DFT results

formula; space group; case; theory; result
indium gallium zinc oxide; No. 160; Ir_In; r²SCAN; "nearest-neighbour Ir–O distance, charge state 0 2.10 angstrom; Ir displacement from the ideal lattice site, charge state 0 0.01 angstrom"
monoclinic zirconia; -; Ir_Zr; DD-RSH-CAM; "nearest-neighbour Ir–O distance, charge state 0 1.93 angstrom; Ir displacement from the ideal lattice site, charge state 0 0.26 angstrom; nearest-neighbour Ir–O distance, charge state -1 1.99 angstrom; Ir displacement from the ideal lattice site, charge state -1 0.32 angstrom; nearest-neighbour Ir–O distance, charge state -3 1.99 angstrom; Ir displacement from the ideal lattice site, charge state -3 0.95 angstrom"
B-tantalum pentoxide; -; Ir_Ta; r²SCAN; "nearest-neighbour Ir–O distance, charge state +4 1.79 angstrom; Ir displacement from the ideal lattice site, charge state +4 0.16 angstrom; nearest-neighbour Ir–O distance, charge state +3 1.82 angstrom; Ir displacement from the ideal lattice site, charge state +3 0.15 angstrom; nearest-neighbour Ir–O distance, charge state +2 1.82 angstrom; Ir displacement from the ideal lattice site, charge state +2 0.14 angstrom"
monoclinic HfO2; P21/c; Ir on Hf's site; r²SCAN; "nearest-neighbour Ir–O distance, charge state +3 1.89 angstrom; Ir displacement from the ideal lattice site, charge state +3 0.04 angstrom; nearest-neighbour Ir–O distance, charge state -1 2.02 angstrom; Ir displacement from the ideal lattice site, charge state -1 0.29 angstrom; nearest-neighbour Ir–O distance, charge state -3 2.00 angstrom; Ir displacement from the ideal lattice site, charge state -3 0.93 angstrom"